trigonal ordered In0.5Al1.5NAs (P3m1), (11-20) surface plane, 7.3 Å film / HSE12s (remark: doubtful: this k-mesh is coarse for a metal) / ionization energy: 5.39 eV
monoclinic In6PSb5 (C2/m) / r2SCAN / density of states within about 0.4 eV of the Fermi level: 0.520 states/eV per atom
orthorhombic FeCo4Pt5 (Pmmm), (110) surface plane, 8.6 Å film / EAM (force field) / surface energy: 2.43 J/m2
trigonal NbW3S5Te3 (P3m1), Sb substituting for Te (Sb_Te) (site 1 of 3), 1 in 12 / r²SCAN+rVV10 / lattice constant a: 3.336 Å / lattice constant c: 26.13 Å / mean distance from the doped site to its 3 nearest neighbours: 2.778 Å / change in volume per atom: 0.068 %
tetragonal Ag2AuVSe4 (P-42m) / HSE06 (remark: doubtful: the cell and its end members may not have kept one structure) / energy of mixing from Au3VSe4 and Ag3VSe4 in the P-43m structure: -0.704 meV/atom
Sr2NiO3Cl (P4/nmm), (100) surface, 7.6 Å film / r2SCAN / electron affinity: 4.81 eV
NbVMn2, (110) film, about 10 Å thick, with Fe for the outermost Mn / HSE06 / work function: 4.61 eV
triclinic BaBi2F12 (P-1), freestanding sheet, 2 layers / rVV10 / ionization energy: 10.59 eV
rhombohedral Nb2Mo2O11 (R-3m) / PBEsol / mean electron effective mass: 0.62 m_e
Co3Pt2Al, (110) slab, about 8 Å thick ({110} on the underlying tetragonal axes), with Ti for the outermost Al / r2SCAN (remark: doubtful) / density of states within about 0.2 eV of the Fermi level: 0.808 states/eV per atom / spin polarisation near the Fermi level: -51.85 % / largest spin moment on one atom: 2.231 μB
cubic IrCuAl2 (Fm-3m) / SG4 / density of states within about 0.4 eV of the Fermi level: 0.376 states/eV per atom
tetragonal K2CdGeO4 (I-4) / PBEsol (remark: doubtful) / hole mass (harmonic mean over directions): 4.988 m_e
Cd2SnO4 (Pbam), Co substituting for Cd, 1 in 8 / GW (G0W0@r²SCAN) (remark: doubtful) / calculated widest gap near the Fermi level: 0.654 eV
Au6In3Sb2 (P21/c) / PBEsol / shortest distance between two atoms: 2.733 Å
rhombohedral Sc4Pd2CuIn (R-3m), neutral In on the Pd site (In_Pd), 32-atom cell / r2SCAN / density of states within about 0.4 eV of the Fermi level: 0.650 states/eV per atom
bismuth(III) telluride, neutral Bi vacancy defect (Vac_Bi) (5-fold site) in a sheet, 30-atom cell / PBEsol / electron affinity: 4.28 eV
tetragonal ScTi2Co3 (P4/mmm) / PBEsol+DMFT / largest lasting moment of a d shell in the paramagnet: 0.407 μB / largest instantaneous moment of a d shell: 1.620 μB
tetragonal Hf2MnIr (P4/mmm) / PBEsol (remark: doubtful) / density of states within about 0.2 eV of the Fermi level: 0.253 states/eV per atom / mean Fermi velocity: 2.785 10⁵ m/s
TiPt2Cu (P4/mmm), (110) surface, 6.8 Å film / r2SCAN / surface energy: 1.56 J/m2
rhombohedral Ga4Al3Sb7 (R3), neutral Ga vacancy defect (Vac_Ga) (site 1 of 2), 28-atom cell, from the pure elements / r²SCAN+D4 / formation energy: 2.83 eV
tetragonal KTaN2 (I-42d), neutral K vacancy defect (Vac_K), 32-atom cell / HSE06 (remark: doubtful) / net spin moment of the cell: 0.500 μB / largest spin moment on one atom: 0.079 μB
monoclinic Rb3LuF6 (C2/m) / PBEsol / lowest optical phonon at the zone centre (negative if imaginary): 22.32 cm⁻¹
Ba3Ag5, (110) film, about 9 Å thick / AM05 / work function: 1.49 eV
monoclinic NaLaCoWO6 (P2_1/m), neutral Co vacancy defect (Vac_Co), 40-atom cell / PBE0 / calculated gap between filled and empty levels: 0.713 eV / net spin moment of the cell: 11 μB / largest spin moment on one atom: 3.170 μB
ScPdP (P-62m), (10-10) surface, 5.7 Å film / PBEsol+DMFT / largest lasting moment of a d shell in the paramagnet: 0.019 μB / largest instantaneous moment of a d shell: 0.780 μB / mass enhancement of the quasiparticles: 1.006
MgHfIr2 (P4/mmm), (110) surface, 4.5 Å film / HSE06 (remark: doubtful: it includes the strain energy of another functional's geometry) / surface energy: 2.05 J/m2
cubic lutetium stannate (Fd-3m) / HSE03 / median energy of the optical transitions: 10.47 eV
cubic HfZrMoIr (F-43m), (110) surface plane, 4.6 Å film / PBEsol+DMFT / largest lasting moment of a d shell in the paramagnet: 0.341 μB / largest instantaneous moment of a d shell: 1.833 μB / mass enhancement of the quasiparticles: 1.139
tetragonal Fe2ZnAl (I4/mmm), neutral Fe on the Al site (Fe_Al), 36-atom cell / r2SCAN / density of states within about 0.4 eV of the Fermi level: 0.506 states/eV per atom / spin polarisation near the Fermi level: -36.97 % / net spin moment of the cell: 47.87 μB / largest spin moment on one atom: 2.883 μB
Ca5Ag4Zn, (101) film, about 7 Å thick ({510} on the underlying cubic axes), with Li for the outermost Ag / HISS+SOC / calculated band gap: 0.00 eV
PtSi2 (Pnnm), (010) surface, 12.0 Å film / HSE06 / work function: 4.75 eV
tetragonal Sc2InN3 (P4/nmm), (100) surface plane, 9.6 Å film / HSE06 / ionization energy: 3.95 eV